{"formula": "interstitial C near the interface of SiO2 on 4H-SiC(1-100)", "case": "0.6 Å into the amorphous SiO2 from interface 2, bonded to 1 C + 1 O at charge +2, bonded to 1 C + 2 Si at charge -2", "xc": "r2SCAN", "remark": "one site in one model; the same calculation in HSE06 missed its lab check", "effective correlation energy U (charge +1) [eV]": 1.23, "effective correlation energy U (charge 0) [eV]": 1.23}